r2SCAN, against HSE06's band edges predicts that an interstitial Cd atom in In₄GeS₄ [#205] has a donor depth below Ec of 0.27 eV and a deepest defect transition level, from the nearer of the VBM and CBM of 0.27 eV. r2SCAN gives Ge₂OsSi₂₁O₄₈ [#1] a magnetic moment per atom of 0.0 μB/atom. PBEsol gives LaPdIn₅ [#123] a rigidity modulus of 34 GPa and an elastic modulus of 88 GPa. the study of doping limits (r2SCAN+rVV10, against HSE06's band edges) predicts that Cu₂CdSiTeSe₃ [#8] has an n-type doping limit below the CBM of 0.68 eV, a p-type pinning level E_pin − E_VBM of 0.02 eV and a lower of the n-type and p-type doping limits of 0.02 eV. HSE06 predicts that Cs₃MgF₅ [#123] has a calculated Eg^dir of 8.03 eV. BEEF-vdW, on RPBE's structures predicts that the (111) facet of MgPd₆Sb [#225] (slab: large) has an energy of adsorption Ead of carbon at the BEEF-vdW level of 2.52 eV, a CH₃ adsorption energy (BEEF-vdW) of 0.81 eV and a carbon adsorption energy minus CH₃ adsorption energy calculated with the BEEF-vdW functional of 1.72 eV. r2SCAN predicts that Hf₂CoCuSn₂ [#122] has a magnetic moment per atom of 0.0 μB/atom. r2SCAN predicts that Pt40Cu14Zn2Si8C [Cm] (no spin) has an E_f of -0.3 eV/atom.